r2SCAN+SOC predicts that Sc5SnTe5 (space group C2/m, #12) (remark: doubtful: it includes the strain energy of another functional's geometry) has an E_form of -1.30 eV atom⁻¹.

WC predicts that Br substituting for Se (next to 1 Nb and 2 Se) in a sheet of NbSe5 (1 in 30) has a work function φ of 4.25 eV.